Within hybrid DFT (HSE06), the (100) facet of SrNi₂Si₂N [I4/mmm, tetragonal] (9.5 Å thin film) is found to have a density of states within about 0.2 eV of the Fermi level of 0.346 states/eV per atom.

Nb₄W₃Mo₂ [P3̄m1, trigonal] was studied in HSE12s, where its density of states within about 0.2 eV of the Fermi level equals 0.478 states/eV per atom.

A (010)-oriented slab of V₃W₃Cr₂ (approximately 8 Å in thickness, {110}-oriented in the parent tetragonal frame, niobium in place of the outermost vanadium) was studied in EV93, where its density of states within about 0.2 eV of the Fermi level equals 0.828 states/eV per atom.

The (100) facet of TiAl3-type VPd₃ (3.8 Å thin film) was studied in DFT (r2SCAN) (remark: not the ground state), where its density of states within about 0.2 eV of the Fermi level equals 1.029 states/eV per atom, its spin polarisation near the Fermi level equals 50.54 % and its largest spin moment on one atom equals 1.850 μB.

Within DFT (PBEsol), MgZr₄Zn [P4/mmm, tetragonal] is found to have a density of states within about 0.2 eV of the Fermi level of 1.032 states/eV per atom, a shear modulus (Hill average) of 22.53 GPa, a Young's modulus (Hill average) of 61.43 GPa, an elastic constant C11 of 106.5 GPa, an elastic constant C12 of 42.50 GPa and an elastic constant C13 of 72.95 GPa.

Within hybrid DFT (HSE06), a (010)-oriented slab of HfZr₃Nb (≈14-Å-thick layer with the outermost Zr substituted by Ta, indices in the ordered crystal's lattice basis) is found to have a density of states within about 0.2 eV of the Fermi level of 0.932 states/eV per atom.

The (100) surface of SrIr2Si2 [P4/nmm] (6.2 Å film) was studied in BLYP, where its density of states within about 0.2 eV of the Fermi level equals 0.453 states/eV per atom.

Ba₅Ag [P4/mmm, tetragonal] was studied in hybrid DFT (HSE06), where its density of states within about 0.2 eV of the Fermi level equals 1.108 states/eV per atom.

The (100) surface of Ru2AlP [Cmcm] (6.1 Å film) was studied in DFT (PBEsol) (remark: doubtful), where its density of states within about 0.2 eV of the Fermi level equals 0.665 states/eV per atom.

Within hybrid DFT (HSE06), the (100) facet of HfCoAs [Pnma, orthorhombic] (9.6 Å thin film) is found to have a density of states within about 0.2 eV of the Fermi level of 0.298 states/eV per atom.

Ta₅W₄Pd [P4/mmm, tetragonal] was studied in hybrid DFT (HSE06), where its density of states within about 0.2 eV of the Fermi level equals 0.564 states/eV per atom.

The (112̄0) facet of MgYPt₂Si₂ [P3̄m1, trigonal] (8.4 Å thin film) was studied in DFT (r2SCAN), where its density of states within about 0.2 eV of the Fermi level equals 0.529 states/eV per atom.

A (112̄0)-oriented slab of Pt₂PdTe₆ (~10 Å thick ({10-10} of the parent hexagonal lattice), outermost Te replaced by Se) was studied in DFT (r2SCAN), where its density of states within about 0.2 eV of the Fermi level equals 0.433 states/eV per atom.

The (100) facet of CaMg₂Zn₉ [C2/m, monoclinic] (4.2 Å thin film) was studied in BEEF-vdW (remark: doubtful), where its density of states within about 0.2 eV of the Fermi level equals 0.512 states/eV per atom.

A (0001)-oriented slab of Pt₃Au₂ (film thickness ~12 Å, {111}-oriented with respect to the parent cubic axes, Pd in place of the outermost Pt) was studied in hybrid DFT (HSE06), where its density of states within about 0.2 eV of the Fermi level equals 0.418 states/eV per atom.

Within vdW-DF3-opt2, the (100) surface of Ga5Ge [Cmmm] (11.7 Å film) (remark: doubtful) is found to have a density of states within about 0.2 eV of the Fermi level of 0.419 states/eV per atom.

Within HSE12, the (101) facet of Ag₉Cu [P4/m, tetragonal] (6.8 Å thin film) (remark: doubtful: the k-mesh, or the interpolation on it, may be too coarse) is found to have a density of states within about 0.2 eV of the Fermi level of 0.213 states/eV per atom.

The (110) facet of V₂FeGa [Ama2, orthorhombic] (3.7 Å thin film) was studied in hybrid DFT (HSE06), where its density of states within about 0.2 eV of the Fermi level equals 0.430 states/eV per atom.

Within hybrid DFT (HSE06), Ba₂AuSe [Pmmn, orthorhombic] is found to have a density of states within about 0.2 eV of the Fermi level of 0.421 states/eV per atom.

Within WC, WIr₃ [Pm3̄m, cubic] is found to have a density of states within about 0.2 eV of the Fermi level of 0.705 states/eV per atom and a mean Fermi velocity of 4.575 10⁵ m/s.

The (010) facet of Mg₂Pt₃Pd₈ [P1̄, triclinic] (17.7 Å thin film) was studied in BEEF-vdW, where its density of states within about 0.2 eV of the Fermi level equals 1.268 states/eV per atom.

Within hybrid DFT (HSE06), Mg₅Ag₄Cu [P4/mmm, tetragonal] is found to have a density of states within about 0.2 eV of the Fermi level of 0.234 states/eV per atom.

Within hybrid DFT (HSE06), the (100) surface of Y2Pt2In [P4/mbm] (7.7 Å film) (remark: doubtful) is found to have a density of states within about 0.2 eV of the Fermi level of 0.541 states/eV per atom.

The (100) facet of Nb₈Ni [I4/mmm, tetragonal] (14.3 Å thin film) was studied in DFT (r2SCAN), where its density of states within about 0.2 eV of the Fermi level equals 1.071 states/eV per atom.

Within DFT (r2SCAN), the (110) surface of Nb4W3Mo4 [C2/m] (13.3 Å film) is found to have a density of states within about 0.2 eV of the Fermi level of 0.666 states/eV per atom.

HfCoAl [P-62m] was studied in DFT (LDA), where its density of states within about 0.2 eV of the Fermi level equals 0.717 states/eV per atom.

Ir₄Co₅ [I4/mmm, tetragonal] was studied in optPBE-vdW, where its density of states within about 0.2 eV of the Fermi level equals 1.460 states/eV per atom, its spin polarisation near the Fermi level equals -9.50 % and its largest spin moment on one atom equals 1.361 μB.

The (100) surface of Pd5Zn2Si [Pbam] (5.4 Å film) was studied in DFT (PBEsol), where its density of states within about 0.2 eV of the Fermi level equals 0.416 states/eV per atom.

Within hybrid DFT (HSE06), the (010) surface of Au6Ag2In [C2/m] (8.3 Å film) (remark: doubtful) is found to have a density of states within about 0.2 eV of the Fermi level of 0.286 states/eV per atom.

6R-CaSi₂ was studied in r2SCAN-L, where its density of states within about 0.2 eV of the Fermi level equals 0.152 states/eV per atom.

The (010) facet of BaRh₂In₅ [Immm, orthorhombic] (19.5 Å thin film) was studied in v2-sregTM, where its density of states within about 0.2 eV of the Fermi level equals 0.547 states/eV per atom.

Within hybrid DFT (HSE06), a (100)-oriented slab of Fe₂Pd₈Ag (slab thickness of about 13 Å, surface indexed in the ordered cell) is found to have a density of states within about 0.2 eV of the Fermi level of 0.326 states/eV per atom, a spin polarisation near the Fermi level of -37.30 % and a largest spin moment on one atom of 3.822 μB.